## ordered In0.5Al0.5P0.5Sb0.5 (Cc)
PET-OMat-S (machine-learned potential) results
volume: 27.7 A^3/atom

## Ca6Si2NF (Fm-3m)
LDA results
heat of formation: -1.28 eV per atom

## Ti5Sn, (100) film, about 8 Å thick, with Zr for the outermost Ti
PBEsol results
work function: 4.13 eV

## K2MnI5 (I4mm), (100)-oriented surface, 12.5 Å film
vdW-DF results
remark: doubtful: it includes the strain energy of another functional's geometry
γ_surf: 0.15 J m⁻²

## Sc2HfGe2 (P4/mbm), (100) surface, 14.2 Å film
HSE06 results
work function: 3.61 eV

## ordered In0.5Al0.5P0.25Sb0.75 (Cm)
HSEsol results
computed minimum direct band gap: 0.810 eV
harmonic average of the effective mass of holes over crystal directions: 0.161 m0

## SnSb2Te4 (R-3m), cadmium substitutional on tin (Cd(Sn)), 1 in 4
SCAN0 results
computed largest Eg near the Fermi energy: 1.105 eV
computed occupied-unoccupied gap: 1.105 eV

## Heusler MnFe2Ge, (110)-oriented surface, 4.0 Å film
r2SCAN results
work function: 4.32 eV

## Cu3Au-type TaIr3
sX-LDA results
mean density of states in a window of roughly ±0.4 eV centred on EF: 0.306 states/eV per atom

## MgYNiCu (F-43m), neutral nickel monovacancy (V(Ni)), 32-atom cell
r2SCAN results
average outward movement of the atoms coordinating the defect site: 0.025 Å
maximum atomic displacement in the host lattice: 0.088 Å

## LiOsF6 (R-3)
PBEsol results
volume: 13.5 A^3/atom

## La2CrFeB8 (Amm2)
r2SCAN results
volume: 10.8 A^3/atom

## WGe2 (I4/mmm), indium substitutional on germanium (In(Ge)), 1 in 18
HSE06 results
mean density of states in a window of roughly ±0.4 eV centred on EF: 0.198 states/eV per atom

## BaMg6Ag2Au2 (Amm2)
r2SCAN+D4 results
remark: doubtful: it includes the strain energy of another functional's geometry
heat of formation: -0.37 eV per atom

## β-Si3N4, rhodium substitutional on silicon (Rh(Si)), 1 in 18
PBEsol results
substitutional energy: 7.20 eV

## Co6BSn2 (Fm-3m), (111)-oriented surface, 8.6 Å film
PBEsol results
γ_surf: 1.97 J m⁻²